DFT results

| crystal | space group | case | functional | frequency below which heat is carried in 100 nm grains (50%) [cm-1] | frequency below which heat is carried in 100 nm grains (90%) [cm-1] |
|---|---|---|---|---|---|
| PdO2 | R-3m | 300 K | r²SCAN+rVV10 | 162 | 302 |
| NaLa2RuO6 | P21/c | at 300 K | r²SCAN | 59 | 172 |
| BaP3 | C2/m | 600 K | r²SCAN+rVV10 | 49 | 110 |
| Ca3GaN3 | Cmcm | 300 K | r²SCAN | 99 | 302 |
| DyAsSe | Pnma | 300 K | r²SCAN | 87 | 153 |
| SrFe3(PO4)3 | Imma | 600 K | r²SCAN+U | 72 | 361 |
| trirutile-type NiSb2O6 | - | 600 K | r²SCAN+U | 113 | 256 |
| CsV(SO4)2 | P-3 | at 300 K | r²SCAN+U | 85 | 343 |
| BaCa2Te3 | P-3m1 | at 300 K | r²SCAN+rVV10 | 60 | 95 |
| Li2PdF6 | P42/mnm | 300 K | r²SCAN | 76 | 217 |
| Hg2P3Cl | C2/c | 300 K | r²SCAN | 59 | 262 |
| NaPr2OsO6 | P21/c | 300 K | r²SCAN | 58 | 151 |
| Mn3CrO6 | R-3 | at 300 K | r²SCAN+U | 89 | 258 |
| KMgIrCl6 | P-31c | 300 K | r²SCAN+rVV10 | 39 | 108 |
| ZnVO3 | Cmcm | 300 K | r²SCAN+U | 72 | 463 |
| MoSi2-type OsAl2 | - | 300 K | r²SCAN | 125 | 332 |
| popovite (Cu5O2(AsO4)2) | - | 300 K | r²SCAN | 69 | 233 |
| Cu2AlCrO4 | P-3m1 | at 600 K | r²SCAN+U | 179 | 388 |
| CaAl2S4 | Cccm | 300 K | r²SCAN | 115 | 341 |
| L21 Ru2ZrSn | - | 300 K | r²SCAN | 138 | 197 |
| MgGaAlO4 | P4122 | 300 K | r²SCAN | 144 | 311 |
| Sr3Al2As4 | C2/c | 600 K | r²SCAN+rVV10 | 45 | 134 |
| CrGeVO6 | P42nm | 600 K | r²SCAN+U | 135 | 346 |
| InAlS2 | C2/m | 300 K | r²SCAN+rVV10 | 98 | 324 |